Simulation summary

| crystal | space group | theory | remark | energy of mixing from AgBr and CsBr in the Fm-3m structure [meV/atom] |
|---|---|---|---|---|
| AgBr4Cs3 | Pm-3m | WC | doubtful: it includes the strain energy of another functional's geometry | 185.5 |